DFT results

O₂* → 2 O* on Ru(10-15) with 1.2 nm⁻² of preadsorbed 2,4-dimethylpentadienyl (1.69 nm² cell, dmpd: 2,4-dimethylpentadienyl) was studied in optB88-vdW//rev-vdW-DF2 (remark: the same calculation in rev-vdW-DF2 missed its lab check on clean surfaces' barriers; any barrier to entering the layer is left out), where its energy of the transition state relative to the gas-phase reactant equals -3.01 eV.